vacancy-ordered double perovskite Rb2PdBr6(110) surface, 10.9 Å thin film; HISS; calculated minimum direct energy gap 2.123 eV
Ti3MoRh2(110) surface (P4/mmm, tetragonal), 8.8 Å thin film; GGA-PBEsol; DOS within ~0.2 eV of E_F 0.928 states/eV per atom
LaIrAl (Pnma, orthorhombic), neutral aluminum-on-lanthanum antisite defect (Al_La), vs. pure elements, 24 atoms/cell; PET-OMat-S (machine-learned potential); defect formation enthalpy ΔH_f 1.08 eV
Na2YBiTe4 (P2/m, monoclinic), tin substitutional on bismuth (Sn_Bi), 1 out of 4; HSE; calculated largest energy gap near the Fermi level 1.355 eV; calculated HOMO-LUMO energy gap ΔE_HL 0.000 eV
Cu4ZnAl(010) surface (C2/m, monoclinic), 5.2 Å thin film; r²SCAN; mean distance to the closest neighbouring atom 2.515 Å; z_max − z_min of the slab's atomic positions 3.422 Å; min. internuclear distance 2.502 Å
IrSn4 (P4/nbm), (100) surface, 9.5 Å film; HSE (remark: doubtful); DOS within ~0.2 eV of E_F 0.505 states/eV per atom
titanite-type CaGe2O5 (C2/c, monoclinic), iron substitutional on germanium (Fe_Ge) (6-fold site), 1 out of 8; LDA; total magnetic moment per cell 4 μ_B; maximum atom-resolved spin moment 3.037 μ_B
Nb8CN3 (P-3m1, trigonal), neutral carbon-on-nitrogen antisite defect (C_N) (site 2 of 2), vs. pure elements, 48 atoms/cell; GGA-PBEsol; defect formation enthalpy ΔH_f 1.01 eV